DFT results

compound; symmetry; functional; (ρλ)_max (worst transport axis) [×10⁻¹⁶ Ω m²]; current spin polarisation P [%]
Y3Zn3Ga intermetallic; Imm2; DFT-r2SCAN; 34.7; 0.0